First-principles data

cubic rocksalt (B1) AlN with lithium and silicon substituting 8.33% and 16.7% of the cations, respectively (zero pressure, one Al36Si8Li4N48 SQS) was studied in DFT-LDA (remark: the same calculation in HSE06 missed its lab check), where its calculated band gap (counting any defect levels) equals 3.25 eV.
SrO in the rock-salt structure with Be occupying 2 of the 16 Sr sites in the cell (single stress-free SQS cell, P-1) was studied in HSE06 on r²SCAN+rVV10 geometries (remark: not checked against measurements), where its calculated band gap equals 5.12 eV.
planar-constrained hexagonal h-Al0.67Sc0.33N with 8.33% of the cations replaced by Ca and 8.33% by Ti (zero pressure, one Al24Sc16Ti4Ca4N48 SQS) was studied in HSE06 on r²SCAN+rVV10 geometries (remark: this method missed its lab check), where its calculated band gap (counting any defect levels) equals 1.83 eV.
Y-substituted ZnO in the zinc blende structure, 4.17% of cation sites, charge-balanced by empty cation sites (2.08% of cation sites) (zero pressure, one Zn45Y2O48 SQS) was studied in HSE06 on r²SCAN+rVV10 geometries (remark: this method missed its lab check), where its calculated band gap (counting any defect levels) equals 2.59 eV.
a Ruddlesden-Popper Sr5Ti4O13 supercell (2 f.u.) containing 1 La and 1 Na on the Sr sublattice (energetically preferred among sampled configurations, mechanically free, P1 structure) was studied in HSE06 on r²SCAN+rVV10 geometries (remark: not checked against measurements), where its calculated band gap equals 3.23 eV.
Si-doped polar orthorhombic Hf0.25Zr0.75O2 (Pca2₁) with Si on 3.12% of cation sites (unstressed, a single quasi-random Zr24Hf7SiO64 supercell, uniform P reversal in which polar and spacer layers trade places) was studied in HSE06 on r²SCAN+rVV10 geometries (remark: another path to the same state is lower), where its calculated band gap (at the transition state) equals 6.03 eV.
planar-constrained hexagonal h-GaN with 4.17% of the cations replaced by Ca and 4.17% by Sn (zero pressure, one Ga44Ca2Sn2N48 SQS) was studied in r²SCAN+rVV10 (remark: the same calculation in HSE06 missed its lab check), where its calculated band gap (counting any defect levels) equals 1.62 eV.
Within GGA-PBEsol, non-polar orthorhombic (Pbcn) HfO2 (clamped to the polar phase's (101) plane at +3% biaxial strain, in its own lowest orientation) (remark: not checked against measurements) is found to have a calculated band gap of 4.85 eV.
Within r²SCAN, tetragonal P42/nmc Hf0.5Zr0.5O2 with Sc and Mo substituting 12.5% and 6.25% of the cations, respectively (zero pressure, one Hf13Zr13Sc4Mo2O64 SQS) (remark: not checked against measurements) is found to have a calculated band gap (counting any defect levels) of 2.58 eV.
MgO in the rock-salt structure with Zn occupying 8 of the 16 Mg sites in the cell (single quasirandom supercell with P1 symmetry at zero stress) was studied in DD-PBE0 on r²SCAN+rVV10 geometries (remark: not checked against measurements), where its calculated band gap equals 4.60 eV.
polar orthorhombic (Pca21) Hf0.75Zr0.25O2 with Y on 12.5% of the cation sites and compensating vacancies on 3.12% of the O sites (stress-free, one quasi-random Hf21Zr7Y4O62 cell, uniform polarization reversal through the tetragonal structure) was studied in HSE06 on r²SCAN+rVV10 geometries, where its calculated band gap (at the transition state) equals 5.53 eV.
Within HSE06 on r²SCAN+rVV10 geometries, Sn-doped polar orthorhombic HfO2 (Pca2₁) with Sn on 6.25% of cation sites ((001) film, ε_xx = ε_yy = 0%, single SQS cell (Hf30Sn2O64), lowest unconstrained switching pathway found, 32 f.u. switched) is found to have a calculated band gap (at the transition state) of 5.54 eV.
Within r²SCAN+rVV10, wurtzite AlN with Sb on 8.33% of the cation sites (stress-free, one quasi-random Al44Sb4N48 cell) (remark: the same calculation in HSE06 missed its lab check) is found to have a calculated band gap (counting any defect levels) of 1.44 eV.
Within HSE06 on r²SCAN+rVV10 geometries, B1-phase ZnO with Sc occupying 12.5% of the cation sites and 6.25% of the cation sites vacant for charge compensation (zero pressure, one Zn39Sc6O48 SQS) (remark: this method missed its lab check) is found to have a calculated band gap (counting any defect levels) of 3.31 eV.
rutile TiO2 with 1 Pb for Ti and 2 F for O in 16 formula units (lowest arrangement found, stress-free, space group C2) was studied in r²SCAN+rVV10 (remark: not checked against measurements; the rutile cell can't hold a distortion that may lower it), where its calculated band gap equals 1.05 eV.
Within r²SCAN+rVV10, tetragonal (P42/nmc) HfO2 with Y on 12.5% of the cation sites and compensating vacancies on 3.12% of the O sites (clamped to the polar phase's (001) plane at +2% biaxial strain, in its own lowest orientation, one quasi-random Hf28Y4O62 cell) (remark: not checked against measurements; the tetragonal cell is distorted, and is tetragonal only on average) is found to have a calculated band gap (counting any defect levels) of 4.69 eV.
Within HSE06 on r²SCAN+rVV10 geometries, a bilayer of WSiGeN4 (N-Si-N-W-N-Ge-N from the bottom) on WSi2N4 in AbBcBbA CaAbAaC stacking (stacking listed bottom to top, anions in uppercase, layers strained to a common in-plane lattice constant) (remark: not checked against measurements) is found to have a calculated band gap of 2.33 eV.
Within rev-vdW-DF2, a bilayer of GaSe-type GaInS2 (S-Ga-In-S from the bottom) on GaSe-type GaInS2 (S-In-Ga-S from the bottom) in AbbA CbbC stacking (sites labeled bottom to top, uppercase for anions and lowercase for cations) (remark: not checked against measurements) is found to have a calculated band gap of 1.39 eV.
Within HSE06 on r²SCAN+rVV10 geometries, Ba-Ta co-doped m-Hf0.5Zr0.5O2 (P21/c), 6.25 cat% Ba and 12.5 cat% Ta (zero pressure, one Hf13Zr13Ta4Ba2O64 SQS) (remark: not checked against measurements; the monoclinic phase is strongly distorted) is found to have a calculated band gap (counting any defect levels) of 4.94 eV.
layered hexagonal (held flat) Al0.67Sc0.33N with Y on 16.7% of the cation sites (clamped to the wurtzite phase's (0001) plane at -2% biaxial strain, one quasi-random Al24Sc16Y8N48 cell) was studied in HSE06 on r²SCAN+rVV10 geometries (remark: this method missed its lab check), where its calculated band gap (counting any defect levels) equals 2.03 eV.
Within r²SCAN, polar orthorhombic (Pca21) Hf0.5Zr0.5O2 with K on 6.25% of the cation sites and compensating vacancies on 4.69% of the O sites (stress-free, one quasi-random Hf15Zr15K2O61 cell) (remark: not checked against measurements; a more distorted form of the stress-free polar phase is lower) is found to have a calculated band gap (counting any defect levels) of 3.96 eV.
Within HSE06 on r²SCAN+rVV10 geometries, tetragonal P42/nmc HfO2 with Sc substituting 12.5% of the cation sites and charge-compensating vacancies on 3.12% of the O sites (-2% biaxial strain relative to the polar phase's (111) plane, lowest-energy orientation for this phase, one Hf28Sc4O62 SQS cell) (remark: not checked against measurements; the tetragonal cell is distorted, and is tetragonal only on average) is found to have a calculated band gap (counting any defect levels) of 5.95 eV.
wz-AlN:Sr,Si with 8.33% Sr and 8.33% Si as percentages of all cation sites (zero stress, single Al40Sr4Si4N48 SQS, homogeneous polarization switching via the nonpolar h-BN-like phase) was studied in HSE06 on r²SCAN+rVV10 geometries, where its calculated band gap (at the transition state) equals 3.84 eV.
polar o-HfO2 co-doped on the cation sublattice with Sc (6.25%) and P (6.25%) (zero pressure, one Hf28Sc2P2O64 SQS) was studied in DFT-LDA (remark: not checked against measurements), where its calculated band gap (counting any defect levels) equals 4.16 eV.